DFT results

Task: estimate the DD-PBE0 on HSE06 geometries result for the Ag_Si–H_i center in elemental silicon-I (charge -1, spin 1/2, about Cs symmetry, nucleus: Si with 3 Si at 2.31 to 2.32 Å and 1 Ag at 2.36 Å, 4.08 Å from the atom with the most spin) (remark: not fully relaxed; rough, as it's sensitive to the k-mesh; the isotropic part lacks core polarization).
Answer: ²⁹Si Fermi contact term 10.8 MHz and axial component b of the ²⁹Si hyperfine tensor (A∥ = a + 2b) -0.63 MHz